First-principles data

Calculations on an O vacancy near the interface, SiO2 on Si3N4 (site in the amorphous Si3N4 film, 0.4 Å off interface 2, CN = 2 (Si)) with HSE06 hybrid DFT (remark: one site in one model; the glass itself may hold the carrier; this method missed its lab check) yield an ε(+2/0) − E_VBM, a-Si3N4 of 0.62 eV, a conduction band minimum of amorphous Si3N4 minus the (+2/0) charge transition level of 3.83 eV, an ε(+2/0) − E_VBM, a-SiO2 of 2.95 eV and a conduction band minimum of amorphous SiO2 minus the (+2/0) charge transition level of 4.52 eV.

With HSE06 hybrid DFT, we obtain for a 2Si+1Ga-backed N dangling-bond trap near Si3N4 on polar-face GaN (a-Si3N4/GaN(0001) Ga-face, interface 1, 1.1 Å into the a-Si3N4) (remark: one site in one model; this method missed its lab check) an ε(0/-1) − E_VBM, a-Si3N4 of 1.05 eV and a conduction band minimum of amorphous Si3N4 minus the (0/-1) charge transition level of 3.39 eV.